First-principles data

ZnNiRhV [P4mm] was studied in DFT (r2SCAN), where its volume equals 12.6 Å³ per atom.

ordered Ba0.5Sr0.5Si2 [P2/m] was studied in DFT (LDA), where its volume equals 23.4 Å³ per atom.

Within DFT (r2SCAN), LaPdAgSn2 [P4/nmm] is found to have a volume of 23.5 Å³ per atom.

ordered AlP0.4As0.6 [C2] was studied in DFT-PBEsol, where its volume equals 21.8 Å³ per atom.